Calculated properties

amorphous Ga-Zn oxide (Ga:Zn = 2:1), O atom (neighbours Ga at 1.82 Å (which has 4 O), Ga at 1.85 Å (4 O), Zn at 2.07 Å (5 O); 2.41 Å from the defect) at an O vacancy with one H 2.2 Å away (charge -1; as H on metal; the missing O was bonded to 2 Ga and 1 Zn; the metals nearest to the vacant site are Ga at 1.2 Å, Zn at 1.9 Å, Ga at 2.4 Å, Ga at 2.7 Å and Zn at 3.1 Å); r2SCAN (remark: not checked against measurements; a learned potential made the glass; metals trap two of the electrons; without the cell's charged background, about 0.2 eV higher per unit of positive charge; with the core hole its sign may differ); initial-state contribution to the O 1s binding energy shift from the average over O atoms in the defect-free film: -0.45 eV; initial-state O 1s core-level shift (CLS) from the same atom's binding energy in the pristine structure: -1.02 eV
a-GaZnO (Ga:Zn = 1:1), O atom (bonded to 2 Ga and 2 Zn; to 2 Ga and 1 Zn without the defect; 2.90 Å from the defect) at interstitial H (charge +1; as a hydroxyl; nearest metals Zn at 2.5 Å, Ga at 2.5 Å, Zn at 2.5 Å, Zn at 2.6 Å and Ga at 2.8 Å); r2SCAN (remark: not checked against measurements; a learned potential made the glass; includes a lasting rearrangement of the glass; without the cell's charged background, about 0.2 eV higher per unit of positive charge; with the core hole its sign may differ); initial-state contribution to the O 1s binding energy shift from the average over O atoms in the defect-free film: 0.84 eV; initial-state O 1s core-level shift (CLS) from the same atom's binding energy in the pristine structure: 0.41 eV
amorphous multicomponent oxide with In, Ga and Zn cations in a mole ratio of 5:1:6, O atom (bonded to 1 Ga and 3 Zn; 3.63 Å from the defect) at interstitial H (charge -1; as H on metal; nearest metals Zn at 1.6 Å, Zn at 1.7 Å, In at 3.1 Å, In at 3.4 Å and Zn at 3.4 Å); r2SCAN (remark: not checked against measurements; a learned potential made the glass; usually not the lowest form at this charge; includes a lasting rearrangement of the glass; without the cell's charged background, about 0.2 eV higher per unit of positive charge; with the core hole its sign may differ); initial-state contribution to the O 1s binding energy shift from the average over O atoms in the defect-free film: 0.28 eV; initial-state O 1s core-level shift (CLS) from the same atom's binding energy in the pristine structure: -0.47 eV
a-InZnO (In:Zn = 1:5), O atom (bonded to 1 In and 3 Zn; 2.97 Å from the defect) at an O vacancy holding one H (charge +1; as H on metal; the missing O was bonded to 2 In and 2 Zn; nearest metals Zn at 2.0 Å, Zn at 2.0 Å, In at 2.2 Å, In at 2.9 Å and Zn at 3.2 Å); r2SCAN (remark: not checked against measurements; a learned potential made the glass; without the cell's charged background, about 0.2 eV higher per unit of positive charge; with the core hole its sign may differ); initial-state contribution to the O 1s binding energy shift from the average over O atoms in the defect-free film: 0.60 eV; initial-state O 1s core-level shift (CLS) from the same atom's binding energy in the pristine structure: 0.03 eV